| compound | symmetry | system | method | density of states within about 0.4 eV of the Fermi level [states/eV per atom] |
|---|---|---|---|---|
| D022 vanadium trialuminide | - | substitutional Hg impurity at the Al site (site 2 of 2), 1 of 27 replaced | HSE06 | 0.247 |
| ScCoCuSn | F-43m | Au substituting for Cu, 1 in 8 | LDA | 0.722 |